Calculated properties

orthorhombic InTe2(130) surface (Cmcm, #63) by r²SCAN => surface energy 0.20 J/m²